| compound | symmetry | functional | m$_e$* [m_0] |
|---|---|---|---|
| marcasite-type ruthenium ditelluride | No. 58 | DFT (r2SCAN) | 0.77 |
| CaNa$_6$I$_8$ | No. 225 | r2SCAN+rVV10 | 0.29 |
| Ac2PH2Cl | P-3m1 | DFT (r2SCAN) | 0.43 |
| ZrSc$_2$Cs$_2$S$_6$ | No. 12 | r2SCAN+rVV10 | 0.78 |